DFT results

PET-MAD-S 1.6 (machine-learned potential) gives Pb8Sn2S8TeSe in Amm2 (remark: doubtful: the cell and its end members may not have kept one structure) an E_mix (ref. Pb4SnS4Se and Pb4SnS4Te, both I4mm) of 5.177 meV atom⁻¹.